First-principles data

* InGaZnO4 with an amorphous structure, O atom (bonded to 1 In, 1 Ga and 1 Zn; 2.87 Å from the defect) at an O vacancy (charge 0; the missing O was bonded to 2 In, 1 Ga and 1 Zn; nearest metals Ga at 1.4 Å, In at 2.0 Å, Zn at 2.5 Å, In at 2.7 Å and Zn at 3.2 Å): HSE06 on r²SCAN geometries (remark: such values missed their lab check; a learned potential made the glass) quadrupole coupling C_Q of ¹⁷O 5.34 MHz